Computed values

| Formula | Space group | System | Method | Modulus of rigidity [GPa] | Young's modulus E [GPa] |
|---|---|---|---|---|---|
| BaC<sub>2</sub>NiO<sub>6</sub> | P-31c | - | r2SCAN | 24 | 67 |
| DyGa | Cmcm | - | PBE | 41 | 102 |
| 2H-cuprous chromite | - | - | r2SCAN+U | 61 | 164 |
| B<sub>2</sub>Ir<sub>2</sub>Sc | Fddd | spin-unpolarized | r2SCAN | 57 | 157 |